| Crystal | Space group | Theory | Result |
|---|---|---|---|
| monoclinic MgAlF$_{5}$ | C2/c | r²SCAN | volumetric mass density 3.10 g/cm3; E$_{hull}$ (compound itself excluded from the hull) 46 meV/atom; cohesive energy 5.19 eV atom⁻¹ |
| cubic Sn$_{6}$GeO$_{8}$ | F$\bar{4}$3m | r²SCAN | volumetric mass density 5.19 g/cm3; cohesive energy 4.52 eV atom⁻¹ |